Calculated properties

With r2SCAN on HSE06 geometries, we obtain for N on O's site next to Sr on Hf's site in HfZrO4 [Pc] (polar orthorhombic phase, Hf and Zr in alternate (001) planes, charge 0, spin 1/2, on the O site with 2 Hf and 1 Zr at a mean 2.11 Å, about C1 symmetry, nucleus: Sr with 7 O at 2.34 to 2.93 Å and 1 N at 2.70 Å, part of the defect, 2.7 Å from the atom with the most spin) (remark: the isotropic part lacks core polarization) an isotropic ⁸⁷Sr hyperfine coupling constant of 0.96 MHz and a ⁸⁷Sr anisotropic hyperfine coupling b (A∥ = a + 2b) of -0.35 MHz. With r2SCAN on HSE06 geometries, we obtain for Sr on Hf's site next to a vacancy of O in monoclinic HfO2 [P21/c] (charge +1, spin 1/2, on the O site with 3 Hf at a mean 2.08 Å, about C1 symmetry, nucleus: Sr with 7 O at 2.29 to 3.08 Å, part of the defect, 2.34 Å from the atom with the most spin) (remark: this charge is never the stable one; the isotropic part lacks core polarization) an isotropic ⁸⁷Sr hyperfine coupling constant of -11.0 MHz and a ⁸⁷Sr anisotropic hyperfine coupling b (A∥ = a + 2b) of -4.38 MHz.